Calculated properties

DFT-r2SCAN run on Mo7Ti [P4/mmm], neutral V_Ti defect, 32-atom host supercell finished: mean outward shift of the defect site's first shell of neighbours = -0.040 Å, largest shift of a host atom = 0.040 Å